First-principles data

compound; space group; case; theory; remark; result; measured
MnRuFeAl; R3m; -; TASK; -; "density of states within about 0.4 eV of the Fermi level 0.743 states/eV per atom; spin polarisation near the Fermi level -42.53 %; largest spin moment on one atom 3.745 μB"; -
Sr6Mg2N; Fm-3m; neutral Sr interstitial, 36-atom cell; HSE06; -; density of states within about 0.4 eV of the Fermi level 0.748 states/eV per atom; -
Pd4As; P-421c; (1 0 1) slab, 7.6 Å thick film; PET-OMat-S (machine-learned potential); -; surface energy 1.26 J/m²; -
Sn3S5Se; P31m; -; rVV10; -; formation energy -0.46 eV per atom; -
Ag6SnSb; P4/mmm; Ga substituting for Sn, 1 in 4; r2SCAN; -; "lattice constant a 4.222 Å; lattice constant c 8.477 Å; mean distance from the doped site to its 12 nearest neighbours 2.923 Å; change in volume per atom -1.194 %"; -
CsHSe; R3m; -; HSE06; doubtful: it includes the strain energy of another functional's geometry; formation energy -0.79 eV per atom; CsHSe (Pm-3m): formation enthalpy -36.7 kcal/mol (298 K)
PdSi2; Pnnm; -; PBEsol; doubtful: the k-mesh, or the interpolation on it, may be too coarse; density of states within about 0.4 eV of the Fermi level 0.319 states/eV per atom; -
PtPdNi2; Cm; neutral platinum monovacancy (V_Pt), 36-atom supercell, referenced to the pure elements; PBEsol; doubtful: it relaxed to a cell whose proportions differ from the given one's by over 8%; formation energy 1.63 eV; -
BiSF; P63mc; -; DD-RSH-CAM; -; "calculated widest gap near the Fermi level 2.570 eV; calculated gap between filled and empty levels 2.570 eV"; -
Ba3Ca4; I4/mmm; (0 0 1) slab, 15.5 Å thick film; BEEF-vdW; -; density of states within about 0.2 eV of the Fermi level 1.598 states/eV per atom; -
BaAuAl2Ge; I4mm; antimony atom occupying a germanium lattice site (Sb_Ge), substitution level 1/5; TM; doubtful: it includes the strain energy of another functional's geometry; substitution energy -0.02 eV; -
Cs4RhO4; I4/m; (1 0 0) slab, 12.9 Å thick film; PBEsol; not the ground state; ionization energy 1.78 eV; -